| formula | symmetry | case | theory | ΔE_ads of F* (DFT, BEEF-vdW) [eV] |
|---|---|---|---|---|
| Pd2AlTe | P4/nmm | (001) face | BEEF-vdW, on RPBE's structures | 0.69 |